crystal	space group	method	result
Ni7Cu3	R-3m, #166	DFT (r2SCAN)	mass density 9.27 g/cm^3; energy above the lowest-energy combination of other phases 12 meV/atom; cohesive energy 4.41 eV atom⁻¹; electronic density of states at the Fermi level N(EF) 0.92 per eV per atom
Ag2CdSiS4	I-42m, #121	DFT (r2SCAN)	mass density 4.51 g/cm^3; energy above the lowest-energy combination of other phases 14 meV/atom; cohesive energy 3.47 eV atom⁻¹